[r2SCAN ΔSCF on r2SCAN+rVV10 geometries] amorphous SiO2 with 4.1 OH groups/nm², surface O atom (bonded to H and Si, and to Ti of the adsorbate; 0.4 Å below the adsorbate-free surface's top heavy atom) beside intact adsorbed TiF4, surface coverage 0.69 nm⁻² (remark: its lab check passed, but had no case like this; one small patch, and a learned potential made the glass; the surface is metastable, as it has a lower form): oxygen 1s ionisation energy referred to the adsorbate-free surface's vacuum level after calibration against a single measured line = 539.53 eV, O 1s BE shift from the substrate signal = 1.33 eV, initial-state contribution to the O 1s core-level shift relative to the substrate peak = 0.90 eV, O 1s core-level shift from the substrate line (final-state part only) = 0.43 eV
[HSE06 ΔSCF on r2SCAN+rVV10 geometries] hydroxyl-covered monoclinic HfO2(-111) with OH densities of 2.3 nm⁻² (terminal) and 2.3 nm⁻² (bridging), O atom (bonded to C, and to Hf of the surface) of intact adsorbed EtCOOH, surface coverage 0.76 nm⁻² (remark: its lab check passed, but had no case like this; at best metastable, as a reacted form is lower): oxygen 1s ionisation energy referred to the adsorbate-free surface's vacuum level after calibration against a single measured line = 537.43 eV, O 1s BE shift from the substrate signal = 2.24 eV
[r2SCAN ΔSCF on r2SCAN+rVV10 geometries] amorphous Al2O3 with 7.2 OH groups/nm², surface O atom (bonded to 3 Al, and to Ta of the adsorbate; 1.7 Å below the adsorbate-free surface's top heavy atom) beside intact adsorbed TaF5, surface coverage 0.90 nm⁻² (remark: its lab check passed, but had no case like this; one small patch, and a learned potential made the glass; the surface is metastable, as it has a lower form; a bond of the surface opens): oxygen 1s ionisation energy referred to the adsorbate-free surface's vacuum level after calibration against a single measured line = 536.12 eV, O 1s BE shift from the substrate signal = 0.09 eV, initial-state contribution to the O 1s core-level shift relative to the substrate peak = 0.22 eV, O 1s core-level shift from the substrate line (final-state part only) = -0.13 eV